K2MnF5·H2O (space group #11) by HSE → highest Mn on-site moment magnitude within atom-centered spheres 3.28 Bohr magnetons
RbLiHg2F8 (space group P-1) by HSE → highest Hg on-site moment magnitude within atom-centered spheres 0.35 Bohr magnetons, highest F on-site moment magnitude within atom-centered spheres 0.18 Bohr magnetons